DFT results

Ti5Si3 in P63/mcm, Ir on Ti's site, the lowest of the inequivalent sites | r2SCAN meta-GGA | local magnetic moment on Ir: 0 Bohr magnetons | relaxation volume: -5.2 Å³ | minimum Ir-Ti distance: 2.57 Å | minimum Ir-Si distance: 2.58 Å